Simulation summary

We ran r2SCAN meta-GGA on titanium nitride in Fm-3m, #225 ((110)[1-10] shear at a constant hydrostatic pressure of 4 GPa, other stress components relaxed, stress and strain relative to the hydrostatic state) and found that its strain enthalpy at 1.4% shear strain is 1.5 meV atom⁻¹, its strain enthalpy at 3.5% shear strain is 9.3 meV atom⁻¹, its strain enthalpy at 7% shear strain is 36.2 meV atom⁻¹ and its strain enthalpy at 10.5% shear strain is 79.1 meV atom⁻¹.
We ran rev-vdW-DF2//r2SCAN+rVV10 on the reaction SiCl4(g) + H* → SiCl3* + HCl(g) (exchange with a surface group; the two bonds swap partners) at a surface Si atom on H-covered Si(111) (1.15 nm² cell) (remark: not checked against measurements) and found that its activation energy E_a measured from the adsorbed state is 2.41 eV, its energy of the transition state with respect to the infinitely separated reactants is 2.10 eV, its activation barrier for the reverse reaction, starting from the adsorbed products is 1.92 eV and its overall ΔE‡ including the desorption step (greatest rise from any state to any that follows it) is 2.41 eV.
When the reaction N-H* + Ta(NMe2)5 → N-Ta(NMe2)4* + HNMe2 (Ta(NMe2)5 = pentakis(dimethylamido)tantalum) on amorphous Si3N4 with 4.3 NH2 and 4.3 NH per nm² (1.16 nm² cell, gas at 10 Pa) is calculated with transition-state theory on rev-vdW-DF2//r2SCAN+rVV10 (remark: this method missed its lab check on sticking probabilities; its edge-sharing tetrahedra may be unusually reactive; one patch of a glass that a learned potential made; the slab has a lower form), the k_B T² d ln k/dT for the reaction from the adsorbed state at 250 °C is 0.57 eV, the log10 of the surface reaction rate constant relative to the adsorbed state, k in s⁻¹, T = 250 °C is 6.2, the log10(k_rev/s⁻¹) at 250 °C is 8.2 and the lg of the reactive collision probability at the surface at 250 °C is -5.4.
We ran RPBE//rev-vdW-DF2 on CHCHCCCHO/Mo(321) (remark: the same calculation in rev-vdW-DF2 missed its lab check) and found that its reaction energy to form it from the gases CH4, H2O and H2 is 5.56 eV.
We ran transition-state theory on rev-vdW-DF2//r2SCAN+rVV10 (no better than guessing on published processes) on the initial uptake of MoOF4 after the inhibitor acetylacetone (enol) (100 Pa; a layer with a one-molecule gap in each cell wherever it stays) on bare Mo(110) versus amorphous Si3N4 with 4.3 NH2 and 4.3 NH per nm² (at 10 Pa precursor) (remark: this method missed its lab check on sticking probabilities; first steps on ideal surfaces, not a film's selectivity; one patch of a glass that a learned potential made; the slab has a lower form; this approach missed its lab check on selectivity; uptake on Mo(110) may be too high) and found that its log10 of the uptake rate ratio of Mo(110) to Si3N4 at 250 °C is 0.0 and its log10 of the uptake rate ratio of Mo(110) to Si3N4 at 400 °C is 0.1.
We ran r2SCAN-D4//ωB97X-D3(BJ) on the gas-phase reaction CoCp(CO) + Si(NH2)4 → CoH(NHSi(NH2)3)Cp(CO) (second reactant: a molecular model of an amino group; surface modeled: silicon nitride) (remark: not checked against measurements) and found that its Δ‡H at 298 K (singlet PES, referenced to separated reactants) is 38.7 kJ mol⁻¹.
When HfO2 in the antipolar Pbca structure, dual-substituted on the cation sublattice with 6.25% Gd and 6.25% Nb (stress-free, Hf28Gd2Nb2O64 SQS supercell, one configuration) is calculated with r2SCAN+rVV10, the ECN of O is 3.4 and the average bond distance of O to its bonded neighbors is 2.131 Å.
We ran a collision-limit estimate on CCSD(T)//PBE0-D3(BJ) on the gas-phase reaction SiCpCl3 → SiCpCl2 + Cl (remark: not checked against measurements) and found that its log10 of the upper limit to the high-pressure-limit rate constant (s⁻¹) at 200 °C is -33.4, its log10 of the upper limit to the high-pressure-limit rate constant (s⁻¹) at 300 °C is -24.6 and its log10 of the upper limit to the high-pressure-limit rate constant (s⁻¹) at 400 °C is -18.4.
We ran r2SCAN+rVV10 on atomic O adsorbed on bare monoclinic HfO2(-111) (coverage 0.76 per nm²) and found that its Q_Bader(adsorbate), net is -0.64 e, its adsorption-induced change in vacuum level, ΔE_vac is 0.06 eV and its absolute Hirshfeld spin moment of the adsorbate is 0.00 Bohr magnetons.
When the aqueous cleavage of the Hf-O bond of Hf(OH)3-OTi(OH)3 (a cluster model of doped or mixed HfO2) by acid hydrolysis with H3O⁺ (3 further explicit waters, etchant at 1 mol/L, hydrolysis) is calculated with LC-ωPBE-D3(BJ)/SMD//B3LYP-D4 (remark: this method missed its lab check; the metal has fewer neighbors than in many solids, so may react far more easily than its film; the metal may hold too few waters; ωB97M-V's barriers on metals are below measured ones; forms with a further bridge, which can be much lower, were left out), the largest free energy barrier at 25 °C measured from the reactants or any preceding minimum is 76.5 kJ mol⁻¹ and the log10 of the per-bond transition state theory rate in s⁻¹ at 25 °C in 1 M etchant is -0.6.
We ran r2SCAN+rVV10 on one antimony atom on an unsupported 1H-phase MoSe2 monolayer with one selenium vacancy on the upper side (where the adatom comes to rest after approaching the upper face) and found that its Bader charge of Sb is 0.06 e, its local magnetic moment on the Sb atom from Hirshfeld partitioning is 0.14 Bohr magnetons, its total spin magnetic moment is 1 Bohr magnetons and its minimum Sb–Mo separation is 2.76 Å.
We ran HSE06 ΔSCF on r2SCAN+rVV10 geometries on an O atom (in ClH2OSi; bonded to H and Si; accepting an H bond from O, donating an H bond to O) of the adsorbed product of the step O-SiHCl2* + H2O → O-SiHCl(OH)* + HCl (earlier: SiHCl3 binds at O-H and loses Cl as HCl) on hydroxylated α-cristobalite SiO2(101) (single silanols, 4.9 OH/nm²) (coverage 0.61 × 10¹⁴ cm⁻²) (remark: not checked against measurements; the product may have lower forms) and found that its ΔE_B(O 1s) relative to O bound to 2 H in H2O(g) is -1.45 eV.